First-principles data

- beta-Ga₂O₃, strontium-on-gallium substitution, charge 0, spin 1/2, on the Ga site with 6 O at a mean 2.00 Å, about C1 symmetry, nucleus: Sr with 7 O at 2.25 to 2.95 Å, part of the defect, 2.39 Å from the atom with the most spin: DD-PBE0 on HSE06 geometries (remark: a lower, rearranged state exists; the isotropic part lacks core polarization) a_iso(⁸⁷Sr) -5.43 MHz, axial hyperfine constant b(⁸⁷Sr) (with A∥ = a + 2b) -4.83 MHz
- monoclinic HfO2 (P21/c), Nb on Hf's site next to Sr on Hf's site, charge -2, spin 1/2, about C1 symmetry, nucleus: Sr with 7 O at 2.29 to 2.47 Å, part of the defect, 3.31 Å from the atom with the most spin: PBEsol on HSE06 geometries (remark: the isotropic part lacks core polarization) a_iso(⁸⁷Sr) 0.01 MHz, axial hyperfine constant b(⁸⁷Sr) (with A∥ = a + 2b) -0.12 MHz